Simulation summary

[a mean-field microkinetic model on rev-vdW-DF2 (worse than guessing on published processes)] thermal ALD of NiSi on Ni/Si-terminated NiSi(111) from Ni(iPr-amd)2, then SiCl4, then H2, doses: 10 Pa for 2 s then 100 Pa for 10 s then 100 Pa for 10 s, with 5 s purges, iPr-amd: N,N'-diisopropylacetamidinate (remark: this model missed its lab check; growth from the precursor alone may be false; the precursor already loosens a ligand as it lands; the model has no sink for the precursor's carbon, so any that stays limits growth; no growth of NiSi, with solid C favoured; that may be false, as this functional puts deposition too far uphill): net Ni deposition per ALD cycle at 100 °C = 0.0091 atoms/nm², net Si deposition per ALD cycle at 200 °C = 0.0073 atoms/nm², net Ni deposition per ALD cycle at 300 °C = 0.030 atoms/nm²